Calculated properties

* Fe3Mn2PdNi6 (Pmm2): MACE-MPA-0 (machine-learned potential) ΔHf -0.02 eV atom⁻¹